orthorhombic SrPtH<sub>4</sub> in Immm, under +2.25% shear between [001] and [100] | PBEsol | calculated band gap 1.25 eV
TaSi3C4 in Amm2, at 3 GPa | GFN1-xTB (tight binding) | calculated band gap 0.00 eV
rhombohedral Ni<sub>5</sub>Sn in R32, nonmagnetic calculation | HISS | calculated band gap 0.00 eV
rhombohedral Pb<sub>4</sub>Sn<sub>3</sub>Se<sub>2</sub>Te<sub>5</sub> in R3m | HSE06 (remark: doubtful: the cell may not be fully relaxed) | calculated band gap 0.58 eV